DFT results

According to r2SCAN, vanadium on the titanium site in anatase titanium dioxide (space group I4$_1$/amd) (net spin moment: 1 μB for charge +2, 0 μB for charge +1) (remark: the same atoms are lower as another defect; one charge would lose its carrier to a band; such values missed their lab check) has an effective phonon energy at charge +2, +2/+1 configuration coordinate of 34 meV, an E(q = +1, R$_{eq}$ of q = +2) − E(q = +1, R$_{eq}$ of q = +1) of 1.11 eV, a S$_{HR}$ in charge state +1, from the geometry of charge state +2 of 22, an effective phonon energy at charge +1, +2/+1 configuration coordinate of 44 meV and a PL FWHM (0 K, electron capture, initial charge +2) of 0.60 eV.
At the harmonic transition-state theory on r²SCAN+rVV10//rev-vdW-DF2 level, cleavage of iodine from surface-bound MoO$_2$I, with MoO$_2$ and I both staying adsorbed, on Mo$_5$Si$_3$(110) terminated by silicon (remark: the same calculation in rev-vdW-DF2 missed its lab check on barriers; an earlier saddle may be higher; no saddle, and the path may rise further) shows a 200 °C forward rate constant, log10(k/s⁻¹) of 9.1, a 300 °C forward rate constant, log10(k/s⁻¹) of 9.8, a 400 °C forward rate constant, log10(k/s⁻¹) of 10.3 and a base-10 logarithm of the per-site reverse rate constant in s⁻¹ at 300 °C and unit coverages of 10.3.
At the r2SCAN level, $\mathrm{In_{La}}$ in cubic lanthana (space group Ia-3) (Wyckoff 8a site, 6-fold coordinated by O, mean neighbour distance 2.45 Å) shows a QTAIM charge of the In atom with the defect in the +2 charge state of 1.92 e, a QTAIM charge of the In atom with the defect in the 0 charge state of 1.91 e and a QTAIM charge of the In atom with the defect in the -2 charge state of 0.73 e.
At the harmonic transition-state theory on RPBE//rev-vdW-DF2 level, NiCl$_2$* → NiCl* + Cl* on H-precovered, Si-terminated NiSi$_2$(111) (7.8 H/nm²) (supercell area of 1.15 nm²) (remark: the layer rearranges into a higher form than its reference, and a lower one may exist; it may split as it lands) shows a 200 °C forward rate constant, log10(k/s⁻¹) of 7.3, a 300 °C forward rate constant, log10(k/s⁻¹) of 8.2 and a 400 °C forward rate constant, log10(k/s⁻¹) of 8.8.
According to LAK on r²SCAN geometries, a Ga atom (neighbours O at 1.88, 1.92, 2.00, 2.01 and 2.03 Å; nearest metal Ga at 2.85 Å; 4.36 Å from the defect) at an O vacancy with two H 2.3 and 2.4 Å away (charge +1; as H2; the missing O was bonded to 3 Ga; the metals nearest to the vacant site are Ga at 1.7 Å, Ga at 2.6 Å, Ga at 2.8 Å, Ga at 2.9 Å and Ga at 3.4 Å) in amorphous gallium zinc oxide with an atomic Ga:Zn ratio of 5:1 (remark: not checked against measurements; a learned potential made the glass; the isotropic part lacks core polarization; this form is never the stable one in HSE06) has an a$_{iso}$ for ⁶⁹Ga of 73.1 MHz, a principal hyperfine parameter A$_{ii}$(⁶⁹Ga), smallest by absolute value of 70.3 MHz, a ⁶⁹Ga hyperfine principal value (intermediate in magnitude) of 70.4 MHz and a ⁶⁹Ga HFC tensor principal value of greatest magnitude of 78.5 MHz.
At the harmonic transition-state theory on rev-vdW-DF2 level, the reaction SiH3CH3* → SiH2CH3* + H* on Ni/Si-terminated NiSi(010) (axes b < a < c) (remark: this method missed its lab check on barriers; the barrier may be too low, as DFT didn't follow the whole path) shows a 200 °C forward rate constant, log10(k/s⁻¹) of 12.1, a 300 °C forward rate constant, log10(k/s⁻¹) of 12.3, a 400 °C forward rate constant, log10(k/s⁻¹) of 12.5 and a log10 of the reactive sticking coefficient at 300 °C of 0.0.
At the r2SCAN level, an O atom (bonded to 3 In and 1 Zn; 2.73 Å from the defect) at an O vacancy holding two H (charge +2; as one H on metal and a hydroxyl; the missing O was bonded to 4 In; nearest metals In at 1.9 Å, In at 2.4 Å, In at 2.5 Å, In at 2.9 Å and Zn at 3.5 Å) in amorphous indium zinc oxide with an atomic In:Zn ratio of 2:1 (remark: such values missed their lab check; a learned potential made the glass) shows a C_Q (e²qQ/h) of ¹⁷O of -2.02 MHz and a quadrupole asymmetry parameter η of 0.59.
According to HSE06 on r²SCAN geometries, an O atom (bonded to 1 In, 1 Ga and 2 Zn; 3.27 Å from the defect) at an O vacancy with one H 2.2 Å away (charge -1; as H on metal; the missing O was bonded to 2 In and 1 Zn; the metals nearest to the vacant site are In at 1.6 Å, Zn at 1.7 Å, In at 2.4 Å, Ga at 3.3 Å and In at 3.5 Å) in amorphous In-Ga-Zn-O (In:Ga:Zn = 3:1:1) (remark: such values missed their lab check; a learned potential made the glass; it may ionize in a larger cell; metals trap two of the electrons, and in HSE06 such forms are almost never as stable as charge +1) has a C_Q (e²qQ/h) of ¹⁷O of -1.83 MHz.
According to PBEsol on HSE06 geometries, an O vacancy (charge 0; 5.6 Å into the amorphous SiO2 from the interface; nearest its centre are Si at 1.3 Å, Si at 1.3 Å and O at 2.3 Å) in a stack of SiO2 on Si0.75Ge0.25(001) strained to Si (remark: atoms' shifts narrowly missed their lab check; one small model of the interface; the alloy is an ordered stand-in) has an initial-state Si 2p BE with the defect minus that without it, for one atom 4.1 Å from the defect center of 0.07 eV.
At the LAK on r²SCAN geometries level, an O atom (bonded to 1 In and 2 Ga at 1.83 to 2.11 Å) in amorphous In-Ga-Zn-O (In:Ga:Zn = 3:2:1) (melt-quench model no. 6, without defects) (remark: such values missed their lab check; a learned potential made the glass) shows a C_Q (e²qQ/h) of ¹⁷O of 4.54 MHz.
At the PBEsol level, the band of the Si-O stretch of O bonded to Ga and Si (one mode per cell) at the reacting site before the step O-H* + O-Si(SiCl3)Cl2* → (O)2Si(SiCl3)Cl* + HCl (earlier: Si2Cl6 binds at O-H and loses Cl as HCl; SiCl3 = trichlorosilyl) on amorphous InGaZnO$_4$ with 6.9 OH/nm² (1.2 nm² surface cell) (remark: one small patch, and a learned potential made the glass) shows an average interatomic distance in the bonds that stretch of 1.597 Å.
According to HSE06 on r²SCAN geometries, an O atom (bonded to 3 Ga; 3.77 Å from the defect) at an O vacancy holding two H (charge +2; as one H on metal and a hydroxyl; the missing O was bonded to 3 Ga; nearest metals Ga at 1.8 Å, Ga at 1.8 Å, Ga at 2.3 Å, Ga at 2.9 Å and Ga at 3.3 Å) in amorphous Ga$_2$O$_3$ (remark: such values missed their lab check; a learned potential made the glass) has a C_Q (e²qQ/h) of ¹⁷O of 4.84 MHz.
At the PBEsol on HSE06 geometries level, the ($\mathrm{F_{O}}$–$\mathrm{Ga_{Hf}}$) defect complex in ordered Hf$_{0.5}$Zr$_{0.5}$O$_2$ (space group Pc) (polar orthorhombic phase, Hf and Zr in alternate (001) planes, charge +1, spin 1/2, on the O site with 2 Hf and 1 Zr at a mean 2.11 Å, about C1 symmetry, nucleus: Hf with 7 O at 2.01 to 2.40 Å, 2.4 Å from the atom with the most spin) (remark: a lower, rearranged state exists; the isotropic part lacks core polarization) shows a ¹⁷⁷Hf isotropic hyperfine parameter a$_{iso}$ of -10.2 MHz and an axial part (A∥ − A$_{iso}$)/2 of the ¹⁷⁷Hf hyperfine tensor of -0.48 MHz.
According to r²SCAN+rVV10, centrosymmetric orthorhombic (Pbcn) HfO$_2$ with Y dopants on 9.38% and V dopants on 9.38% of the metal sites (stress-free, Hf$_{26}$Y$_3$V$_3$O$_{64}$ SQS supercell, one configuration) (remark: not checked against measurements) has a min(a$_{pc}$, b$_{pc}$, c$_{pc}$) of 4.919 Å, an intermediate pseudocubic lattice parameter of 5.171 Å and a long-axis lattice parameter of the pseudocubic cell of 5.652 Å.
According to r²SCAN+rVV10, tetragonal (P42/nmc) Hf$_{0.5}$Zr$_{0.5}$O$_2$ co-doped with 6.25 at.% La and 3.12 at.% W (cation basis) (stress-free, Zr$_{15}$Hf$_{14}$La$_2$WO$_{64}$ SQS supercell, one configuration) has a Q$_{Bader}$(La), mean of 2.16 e, a Q$_{Bader}$(Hf), mean of 2.73 e, a Q$_{Bader}$(Zr), mean of 2.70 e, a Q$_{Bader}$(W), mean of 3.09 e and a Q$_{Bader}$(O), mean of -1.35 e.
According to ωB97M-V//ωB97X-D3(BJ), the Mn(CO)4⁻ + SiH3 channel of dissociative attachment to Mn(SiH3)(CO)4 in the gas phase (remark: not checked against measurements; far from the other functionals) has a minimum energy thermochemically required for the reaction at 0 K of 0.71 eV.
According to r²SCAN-D4/SMD//B3LYP-D4, the cluster-model (Si10, H-capped, (100)-like) edge Si(OH)F-Si bond under oxidation by peracetic acid (PAA) with HF in aqueous solution (3 extra explicit H2O, preassociated etchant at 1 mol/L, multistep oxidation) (remark: this method missed its lab check; in ωB97M-V/SMD it lies below a neighboring minimum, so is no barrier from that side) has a relative Gibbs energy of TS1 (Si-O bond forming and H transfer, 25 °C, separated reactants taken as zero) of 36.6 kJ/mol and a relative Gibbs energy of TS2 (hydrogen transfer, 25 °C, separated reactants as zero) of 29.2 kJ/mol.
At the r²SCAN on r²SCAN+rVV10 geometries level, one Ar atom in a-Y$_2$Si$_2$O$_7$ (at one cell's bottleneck, in a ring of 2 Y, 3 Si and 5 O atoms, centred 1.68 Å from the nearest atom of the undisturbed glass, closest contact Ar to O 2.43 Å) (remark: not checked against measurements; a learned potential made the glass) shows an activation energy for permeation, from the gas phase to the top of the easiest path through the glass of 3.25 eV and a diffusion barrier (highest point on the lowest-barrier path through the glass, relative to the lowest-energy site) of 2.54 eV.
According to r2SCAN, the recoil ejection of HfF from the surface of reconstructed bare monoclinic HfO$_2$(001) with O then replaced by 2 F at 11.4 per nm² (HfF with its bridging ligands kicked collectively along the outward normal, 2 Hf–O + 4 Hf–F + 1 F–Hf bonds to the surface, Hf depth 1.22 Å below the top atom, cell area 1.06 nm², 0 K) (remark: not checked against measurements) has a neutral HfF removal energy at frozen geometry of 22.33 eV.
At the r²SCAN molecular dynamics level, the recoil ejection of SiHCl from the surface of hydrogen-terminated Si$_{0.5}$Ge$_{0.5}$ (100)-(2×1) with singly capped dimer atoms, modified by adding 3.3 × 10¹⁴ cm⁻² of HCl (one run with SiHCl recoiling as a unit at an initial 5.953 eV along the outward normal, bound to the surface by 2 Si–Ge bonds, its Si starting 3.49 Å below the uppermost atom, 1.22 nm² supercell at 0 K) shows a surface-normal KE of SiHCl at 244 fs of 0.35 eV.
At the rev-vdW-DF2 level, cyclo[C(CH$_3$)(SiCl$_3$)CHCHCHCH]/HfSi(210) (Si termination, b < c < a) (remark: this method missed its lab check on binding energies) shows an adsorption free energy in the harmonic approximation at 200 °C and 10 Pa of 0.22 eV, an adsorption free energy in the harmonic approximation at 300 °C and 10 Pa of 0.53 eV and an adsorption free energy in the harmonic approximation at 400 °C and 10 Pa of 0.83 eV.
According to rev-vdW-DF2//r²SCAN+rVV10, the H-terminated 2×1 diamond(100) surface (one H per dimer atom) carrying 2.0 adsorbed HF per nm² (1.01 nm² supercell) (remark: a rebuilt layer, which a real surface needn't reach; r2SCAN+rVV10 missed its lab check on level shifts) has a ΔV$_{vac}$ relative to the unmodified surface, referenced to the bulk-like potential in the slab interior of 0.73 eV.
At the r²SCAN on HSE06 geometries level, the ($\mathrm{Hf_{Si}}$–$\mathrm{Mg_{Si}}$) defect complex in β-silicon nitride (space group P6$_3$/m) (charge -1, spin 1/2, about Cs symmetry, nucleus: Si with 4 N at 1.73 to 1.75 Å, 3.23 Å from the atom with the most spin, mean of 2 alike) shows a spin density integrated over the atom's Voronoi cell of 0.000 electrons.
According to PBEsol on r²SCAN+rVV10 geometries, a free-standing (001) slab of polar orthorhombic (Pca21) ZrO$_2$ with 6 cation layers (polar axis [001], 1 H$_2$O added to each side of the 27 Å² surface cell, positive and negative refer to the as-cut polarization) (remark: the same calculation in r2SCAN+rVV10 missed its lab check; the film left that phase as it relaxed, and what it became depends on the search; rough, as the bare film leaves this phase) has an integral adsorption energy per H$_2$O, starting from the uncovered film (negative for exothermic uptake) of -1.640 eV.